NbN (P-6m2), dissolved Cd, rich limits set by the pure elements or spontaneous vacancies, ignoring other compounds / optB86b-vdW on r²SCAN geometries (remark: the same calculation in r2SCAN missed its lab check; a structure wasn't relaxed in its final electronic state) / equilibrium Ea for Nb-vacancy-assisted diffusion from the ground-state site, Nb-rich: 6.18 eV / equilibrium activation energy Q for diffusion via Nb vacancies in the N-rich limit, measured from its lowest-energy site: 3.51 eV